Calculated properties

Task: estimate the r2SCAN result for Y4NiGa12 [Im-3m] (remark: metallic, and in good metals electrons carry most of the heat).
Answer: Pugh's ductility index (B/G) 1.46, longitudinal speed of sound 4.92 km/s, transverse wave speed cT 2.94 km/s, Debye-averaged speed of sound 3.26 km/s, ΘD 368 K and minimum lattice thermal conductivity 0.87 W/(m K)

Task: estimate the r²SCAN+rVV10 result for SrSb2Se4 [Cmcm].
Answer: ⟨q_Bader⟩(Sr) 1.52 e, ⟨q_Bader⟩(Sb) 1.07 e and ⟨q_Bader⟩(Se) -0.92 e

Q: What does r2SCAN give for Mg2Ag6Ga [P42/mnm, tetragonal]?
A: The V/N is 17 Å³/atom.

Task: estimate the r2SCAN result for ordered BeGeAs0.5P1.5 [C2, monoclinic].
Answer: EFG tensor eigenvalue Vzz for Be 0.088 ×10²¹ V/m², EFG asymmetry parameter η at the Be site 0.35, unsigned quadrupole coupling constant (QCC) of Be 0.112 MHz, highest ν_NQR(Be) 0.057 MHz, EFG tensor eigenvalue Vzz for Ge -0.46 ×10²¹ V/m² and EFG asymmetry parameter η at the Ge site 0.75

Task: estimate the r2SCAN result for HfNb3Cr8 [P3m1, trigonal].
Answer: number of electrons in occupied 5d states per Hf atom 3.0, Hf 5d-band center vs. EF (occupied states) -2.18 eV, number of electrons in occupied 4d states per Nb atom 4.2, Nb 4d-band center vs. EF (occupied states) -2.30 eV, number of electrons in occupied 3d states per Cr atom 5.2 and Cr 3d-band center vs. EF (occupied states) -1.99 eV

Task: estimate the r²SCAN+rVV10 result for CaZnSb2 [I4/mmm, tetragonal].
Answer: interband ε2 averaged over 800–2500 nm 8.4

Q: What does r²SCAN+rVV10 give for C12H22N4O2 [Fdd2, orthorhombic]?
A: The energy separation ΔE to the next valence band is 0.00 eV.

Q: What does r2SCAN give for SrCa8Rh2 [C2/m, monoclinic]?
A: The unscreened Drude plasma frequency ħω_p is 2.65 eV, the smallest principal Drude plasma energy ħω_p is 2.29 eV, the energy of the lowest-lying plasmon is 9.03 eV, the plasmonic FOM (−Re ε/Im ε) at 633 nm is 0.77, the opaque-surface solar absorptance α_sol is 37 % and the luminous transmittance of a 10 nm thick film is 51 %.